At the DFT (r2SCAN) level, tetragonal WRh2Cu [I4/mmm] shows a volume of 14 Å³ per atom.
According to r²SCAN-L, Sr4CdInSi2 [Pmm2] (1 + 1 superlattice) has a volume of 32 Å³ per atom.
At the PET-OMat-S (machine-learned potential) level, monoclinic Mn2CoNiSi2 [P2_1/c] (2 + 2 superlattice) shows a volume of 12 Å³ per atom.
At the DFT (r2SCAN) level, monoclinic SrSb2 [P2_1/m] shows a volume of 33 Å³ per atom.